WC gives CuGeSeTe (P4/mmm, tetragonal) a N(E) within ~0.2 eV of E<sub>F</sub> of 0.478 states/eV per atom and an average band velocity magnitude at E<sub>F</sub> of 6.080 10⁵ m/s. DFT (r2SCAN) gives In3AlN2P2 (P3m1) (on the lattice of Ga3AlN2P2) a N(E) within ~0.2 eV of E<sub>F</sub> of 0.066 states/eV per atom. WC predicts that NaPb<sub>3</sub> (P4/mmm, tetragonal) (remark: doubtful) has a N(E) within ~0.2 eV of E<sub>F</sub> of 0.521 states/eV per atom and an average band velocity magnitude at E<sub>F</sub> of 5.325 10⁵ m/s. DFT (PBEsol) gives Co<sub>2</sub>CuRu (P-6m2, hexagonal) a N(E) within ~0.2 eV of E<sub>F</sub> of 0.978 states/eV per atom, an average band velocity magnitude at E<sub>F</sub> of 3.157 10⁵ m/s, a degree of spin polarisation around E<sub>F</sub> of -24.49 % and a maximum spin magnetic moment on a single atom of 1.289 μ_B. DFT (r2SCAN) predicts that IrRh2Al3 (Cmmm) has a N(E) within ~0.2 eV of E<sub>F</sub> of 0.271 states/eV per atom. DFT (r2SCAN) predicts that Ge<sub>4</sub>Ni<sub>3</sub>Pd (Pm, monoclinic) (-2.25% uniaxial strain along [001]) has a N(E) within ~0.2 eV of E<sub>F</sub> of 0.259 states/eV per atom. optB88-vdW predicts that Co<sub>3</sub>Fe<sub>3</sub>Ni<sub>2</sub> (Pmmm, orthorhombic) has a N(E) within ~0.2 eV of E<sub>F</sub> of 0.918 states/eV per atom, a degree of spin polarisation around E<sub>F</sub> of -57.29 % and a maximum spin magnetic moment on a single atom of 2.626 μ_B. DFT (PBEsol) predicts that CoNiSnZn (P4mm, tetragonal) (+1.2% biaxial strain in the (001) plane) has a N(E) within ~0.2 eV of E<sub>F</sub> of 0.591 states/eV per atom, a degree of spin polarisation around E<sub>F</sub> of 7.36 % and a maximum spin magnetic moment on a single atom of 0.668 μ_B. PBE+D3(BJ) predicts that CuS (Pmmn, orthorhombic) has a N(E) within ~0.2 eV of E<sub>F</sub> of 0.561 states/eV per atom and an average band velocity magnitude at E<sub>F</sub> of 4.363 10⁵ m/s. DFT (r2SCAN) predicts that Zr2Se3Te (P3m1) (on the lattice of W2Se3Te) has a N(E) within ~0.2 eV of E<sub>F</sub> of 0.605 states/eV per atom. rev-vdW-DF2 gives MoSe<sub>4</sub>Ta (P-6m2, hexagonal) (-0.8% uniaxial strain along [11-20]) a N(E) within ~0.2 eV of E<sub>F</sub> of 0.436 states/eV per atom. DFT (PBEsol) predicts that C<sub>2</sub>SiW (Pmn2<sub>1</sub>, orthorhombic) has a N(E) within ~0.2 eV of E<sub>F</sub> of 0.468 states/eV per atom. DFT (PBE) gives Al<sub>7</sub>BaCaGa (P2, monoclinic) (+1% biaxial strain in the (010) plane) (remark: doubtful) a N(E) within ~0.2 eV of E<sub>F</sub> of 0.264 states/eV per atom. When Pb (Fm-3m) is measured, the shear modulus is 5.4 GPa, the Young's modulus is 16 GPa (fcc, 298 K), the C11 is 46.6 GPa (fcc, 298 K) and the C12 is 42.3 GPa (single crystal). DFT (PBE) gives fcc Pb a N(E) within ~0.2 eV of E<sub>F</sub> of 0.521 states/eV per atom, an average band velocity magnitude at E<sub>F</sub> of 13.57 10⁵ m/s, a polycrystalline shear modulus in the Voigt-Reuss-Hill approximation of 10.53 GPa, a Young's modulus E in the Hill approximation of 29.05 GPa, an elastic stiffness c11 of 47.45 GPa and an elastic stiffness c12 of 36.47 GPa. DFT (PBEsol) gives Al<sub>6</sub>PdZn (Pmmm, orthorhombic) (-3% uniaxial strain along [100]) a N(E) within ~0.2 eV of E<sub>F</sub> of 0.324 states/eV per atom, an E<sub>strained</sub> − E<sub>unstrained</sub> of 3.533 meV atom⁻¹ and a uniaxial stress (tension positive) of -3.344 GPa. DFT (PBEsol) gives Ag<sub>3</sub>In<sub>3</sub>Mg<sub>2</sub> (P-6m2, hexagonal) a N(E) within ~0.2 eV of E<sub>F</sub> of 0.296 states/eV per atom. r2SCAN+SOC predicts that CGe<sub>4</sub>Si<sub>5</sub> (R3m, rhombohedral) (+3% biaxial strain in the (0001) plane) has a N(E) within ~0.2 eV of E<sub>F</sub> of 0.061 states/eV per atom. vdW-DF-cx gives CoFe<sub>2</sub>Ni (Fm-3m, cubic) a N(E) within ~0.2 eV of E<sub>F</sub> of 1.466 states/eV per atom, an average band velocity magnitude at E<sub>F</sub> of 2.002 10⁵ m/s, a degree of spin polarisation around E<sub>F</sub> of -80.16 % and a maximum spin magnetic moment on a single atom of 2.668 μ_B. RPBE gives TiNbAlC (P-3m1) (-0.75% biaxial strain in the (0001) plane) a N(E) within ~0.2 eV of E<sub>F</sub> of 0.298 states/eV per atom. DFT (PBEsol) predicts that C<sub>2</sub>In<sub>2</sub>Ti<sub>3</sub>Zr<sub>3</sub> (P-4m2, tetragonal) (+2.25% biaxial strain in the (001) plane) has a N(E) within ~0.2 eV of E<sub>F</sub> of 0.708 states/eV per atom, an E<sub>strained</sub> − E<sub>unstrained</sub> of 16.33 meV atom⁻¹ and an avg. in-plane stress (+ = tension) of 6.622 GPa. DFT (r2SCAN) predicts that CoHfSi<sub>2</sub> (Pmmm, orthorhombic) (on the lattice of HfTiSi2) has a N(E) within ~0.2 eV of E<sub>F</sub> of 0.599 states/eV per atom, an average band velocity magnitude at E<sub>F</sub> of 4.285 10⁵ m/s, a degree of spin polarisation around E<sub>F</sub> of -42.19 % and a maximum spin magnetic moment on a single atom of 1.580 μ_B. In the lab, Fe (Im-3m) shows an ordered moment of 2.22 μB (bcc, for Fe, polarised neutron diffraction). WC predicts that Fe (Im-3m, cubic) (started as bcc) has a N(E) within ~0.2 eV of E<sub>F</sub> of 0.939 states/eV per atom, an average band velocity magnitude at E<sub>F</sub> of 4.387 10⁵ m/s, a degree of spin polarisation around E<sub>F</sub> of 37.16 % and a maximum spin magnetic moment on a single atom of 2.016 μ_B. PBE+D3(BJ) gives SbTe<sub>4</sub>V (P-6m2, hexagonal) a N(E) within ~0.2 eV of E<sub>F</sub> of 0.526 states/eV per atom, a degree of spin polarisation around E<sub>F</sub> of -26.80 % and a maximum spin magnetic moment on a single atom of 0.914 μ_B. PW91 gives CoIrMo<sub>6</sub> (Pm-3, cubic) (+1.5% biaxial strain in the (111) plane, other dimensions held) a N(E) within ~0.2 eV of E<sub>F</sub> of 1.276 states/eV per atom, a degree of spin polarisation around E<sub>F</sub> of -10.93 % and a maximum spin magnetic moment on a single atom of 1.244 μ_B. PBE+D3(BJ) predicts that HfSSe (P6<sub>3</sub>mc, hexagonal) (on the lattice of MoSSe) has a N(E) within ~0.2 eV of E<sub>F</sub> of 0.591 states/eV per atom. DFT (r2SCAN) predicts that Ag<sub>4</sub>NaSb<sub>2</sub> (R-3m, rhombohedral) has a N(E) within ~0.2 eV of E<sub>F</sub> of 0.269 states/eV per atom. PW91 predicts that CSi (P6<sub>3</sub>/mmc, hexagonal) has a N(E) within ~0.2 eV of E<sub>F</sub> of 0.119 states/eV per atom. optB88-vdW predicts that Co<sub>2</sub>Fe<sub>3</sub>Pd (P4/mmm, tetragonal) has a N(E) within ~0.2 eV of E<sub>F</sub> of 0.730 states/eV per atom, a degree of spin polarisation around E<sub>F</sub> of -61.23 % and a maximum spin magnetic moment on a single atom of 2.753 μ_B. DFT (LDA) gives NbNiSi (F-43m, cubic) (at 3 GPa) a N(E) within ~0.2 eV of E<sub>F</sub> of 0.882 states/eV per atom and an average band velocity magnitude at E<sub>F</sub> of 3.283 10⁵ m/s. RPBE gives Pt3PdGe4 (Pm) (+1% uniaxial strain along [010]) a N(E) within ~0.2 eV of E<sub>F</sub> of 0.262 states/eV per atom. AM05 gives AgAuNi<sub>2</sub> (P2/m, monoclinic) a N(E) within ~0.2 eV of E<sub>F</sub> of 1.109 states/eV per atom, an average band velocity magnitude at E<sub>F</sub> of 2.695 10⁵ m/s, a degree of spin polarisation around E<sub>F</sub> of -59.61 % and a maximum spin magnetic moment on a single atom of 0.383 μ_B. DFT (LDA) gives BNi<sub>2</sub> (I4/mcm, tetragonal) (+2% biaxial strain in the (110) plane, other dimensions held) a N(E) within ~0.2 eV of E<sub>F</sub> of 0.640 states/eV per atom.